{"formula": "Sn5S2SeTe2", "sg": "R-3m", "xc": "HSE06", "remark": "doubtful: it includes the strain energy of another functional's geometry", "formation energy [eV/atom]": -0.30}
{"formula": "In2SnGeO7", "sg": "Cm", "xc": "MACE-MPA-0 (machine-learned potential)", "formation energy [eV/atom]": -1.73}
{"formula": "SnZn7", "sg": "Fm-3m", "xc": "MACE-MPA-0 (machine-learned potential)", "formation energy [eV/atom]": 0.10}
{"formula": "SnCdPb2S4", "sg": "R3m", "xc": "PBEsol", "formation energy [eV/atom]": -0.51}
{"formula": "RhMn4Ta5", "sg": "P4/mmm", "xc": "r²SCAN", "formation energy [eV/atom]": -0.17}
{"formula": "stannite SnCdCu2Se4", "sg": "I-42m", "xc": "PET-MAD-S 1.6 (machine-learned potential)", "formation energy [eV/atom]": -0.45}
{"formula": "Pd2LaSb", "sg": "Fm-3m", "xc": "r²SCAN", "formation energy [eV/atom]": -0.86}
{"formula": "Sc2SiSe", "sg": "R-3m", "xc": "SCAN+rVV10", "formation energy [eV/atom]": -1.31}